Simulation summary

crystal; case; functional; remark; result
α-cristobalite SiO2(101) slab bearing 4.9 single silanols (≡Si-OH) per square nanometer of surface; "band of the O-H stretch of weakly hydrogen-bonded OH bonded to Si (the higher in wavenumber of 2 such; 3 modes per cell) at the reacting site before the step O-H* + HfCl4 → O-HfCl3* + HCl, 1.6 nm² surface cell"; PBEsol; "not checked against measurements; rough, from few k-points"; total in-plane IR intensity per cell (both components added) 1200 km/mol
H–Si(100)(2×1) with one Si–H bond per dimer atom; band of the Si-H stretch of SiH bonded to three Si (2 modes per cell) at the reacting site after the step Si-H* + CoCp2 → Si-C5H5* + CoH(C5H5), 1.2 nm² surface cell; r2SCAN+rVV10; "not checked against measurements; the product may have lower forms"; IIR per cell (E ⊥ surface) 24 km/mol
amorphous InGaZnO4 with a surface OH density of 6.9 nm⁻²; "band of the Al-O stretch of O bonded to Al, Ga and In (mixed with the In-O stretch of O bonded to Al, Ga and In; one mode per cell) at the reacting site after the step O-AlMe(OiPr)* + H2O → O-Al(OH)(OiPr)* + CH4 (earlier: AlMe2(OiPr) monomer binds at O-H and loses Me as CH4), 1.2 nm² surface cell"; rev-vdW-DF2; "not checked against measurements; one small patch, and a learned potential made the glass; the product may have lower forms"; IIR per cell (E ⊥ surface) 16 km/mol
hydroxylated α-Al2O3(0001), with 15.3 bridging OH per nm²; "band of the Al-O stretch of O bonded to two Al and Ru (mixed with the bend of CH bonded to two C and Ru; one mode per cell) at the reacting site after the step O-H* + Ru(EtCp)2 → O-Ru(EtCp)* + EtCpH, 1.4 nm² cell"; r2SCAN+rVV10; "not checked against measurements; the product may have lower forms"; IIR per cell (E ⊥ surface) 9.6 km/mol
β-Si3N4(0001) with 6.0 NH2 and 6.0 NH per nm²; "band of the free N-H stretch of hydrogen-bonded NH2 bonded to Hf and Si (the lower in wavenumber of 2 such; one mode per cell) at the reacting site after the step N-HfCl(NH2)2* + NH3 → N-Hf(NH2)3* + HCl (earlier: HfCl4 binds at N-H and loses Cl as HCl, then NH3 replaces the grafted group's Cl with NH2, releasing HCl (twice)), 1.5 nm² cell"; PBEsol; "not checked against measurements; the product may have lower forms; rough, from few k-points"; total in-plane IR intensity per cell (both components added) 12 km/mol
bare Mo(110); "band of the C-H stretch of CH3 bonded to Al and Mo (the lower in wavenumber of 2 such; one mode per cell) at the reacting site after the step AlHMe2 → AlMe2* + H*, 1.1 nm² cell"; rev-vdW-DF2; "not checked against measurements; the product may have lower forms"; IIR per cell (E ⊥ surface) 2.0 km/mol
Ru(0001) with no preadsorbed species; "band of the C-C stretch of CH3 bonded to C (mixed with the rock of CH3 bonded to C; skeletal bend at S bonded to C and three Ru; one mode per cell) at the reacting site after the step EtSH → SEt* + H* (EtSH dissociates at a bond to H), 1.0 nm² surface cell"; rev-vdW-DF2; "not checked against measurements; the product may have lower forms"; IIR per cell (E ⊥ surface) 1.0 km/mol